DFT results

1. Pd in place of one Al atom 4.4 Å below the Al/Ir-terminated IrAl(110) surface: rev-vdW-DF2 height of Pd above the clean surface's top atoms -4.39 Å, displacement of Pd from the lattice site 0.00 Å, distance from Pd to the nearest Ir 2.64 Å, distance from Pd to the nearest Al 2.96 Å, Bader charge of Pd -0.18 e, largest displacement of a host atom 0.10 Å